DFT results

Calculations on the dissociation of adsorbed H₂O into adsorbed OH and H on O-precovered Mo(110) (10.7 O atoms per nm²) (A = 1.12 nm²) with harmonic transition-state theory on RPBE//rev-vdW-DF2 (remark: the layer has a lower arrangement that the search missed; counts from the reactant's rearranged layer; any barrier to entering the layer is left out) yield a log10 of the reaction probability per collision from the gas (300 °C, if the layer doesn't block it) of -8.5. Calculations on the dissociation step O₂(a) → 2 O(a) over Ir(111) with an adlayer of 2.9 PF₃ per nm² (A = 1.03 nm²) with harmonic transition-state theory on RPBE//rev-vdW-DF2 (remark: any barrier to entering the layer is left out) yield a log10 of the reaction probability per collision from the gas (300 °C, if the layer doesn't block it) of 0.0. With harmonic transition-state theory on rev-vdW-DF2, we obtain for the reaction Ru(C6H6)(chd)* → Ru(cyclo[CCHCHCHCHCH])(chd)* + H* on Ru(0001) precovered with 10.1 H per nm² (1.59 nm² cell, chd: 1,3-cyclohexadiene) (remark: this method missed its lab check on clean surfaces' barriers; the search may have missed a lower arrangement of the layer; any barrier to entering the layer is left out; may be too fast, as any rise to the separated fragments isn't counted) a log10 of the reaction probability per collision from the gas (300 °C, if the layer doesn't block it) of 0.0. With harmonic transition-state theory on optB88-vdW//rev-vdW-DF2, we obtain for the dissociation of adsorbed HCOOH into adsorbed HCOO and H on C-precovered Rh(111) (4.0 C atoms per nm²) (A = 1.01 nm²) (remark: the same calculation in rev-vdW-DF2 missed its lab check on clean surfaces' barriers; any barrier to entering the layer is left out) a log10 of the reaction probability per collision from the gas (300 °C, if the layer doesn't block it) of -1.3. With harmonic transition-state theory on RPBE//rev-vdW-DF2, we obtain for the reaction Cu(hfac)(vtms)* → Cu(hfac)* + vtms* on Al-terminated θ-CuAl2(001) precovered with 5.5 CH3 per nm² (1.83 nm² cell, hfac: hexafluoroacetylacetonate, vtms: vinyltrimethylsilane, SiC5H12) (remark: the saddle has no imaginary mode on a rigid slab; the surface itself rearranges; the layer rearranges into a higher form than its reference, and a lower one may exist; may be too fast, as any rise to the separated fragments isn't counted; further bonds break past the saddle) a log10 of the reaction probability per collision from the gas (300 °C, if the layer doesn't block it) of -25.0. Calculations on the surface dissociation step HCN* + * → CN* + H* on Hf/N-terminated HfN(100) with harmonic transition-state theory on rev-vdW-DF2 (remark: this method missed its lab check on barriers) yield a log10 of the reaction probability per collision from the gas (300 °C) of 0.0. With harmonic transition-state theory on RPBE//rev-vdW-DF2, we obtain for the reaction Mo(N(CH3)2)4* → Mo(N(CH3)2)3* + N(CH3)2* on Si-terminated tetragonal MoSi2(112) precovered with 6.1 Cl per nm² (A = 1.65 nm²) (remark: the surface itself rearranges; the layer rearranges into a higher form than its reference, and a lower one may exist; the search may have missed a lower arrangement of the layer; may include a further rebuilding of the surface; any barrier to entering the layer is left out; may be too fast, as any rise to the separated fragments isn't counted) a log10 of the reaction probability per collision from the gas (300 °C, if the layer doesn't block it) of -55.2.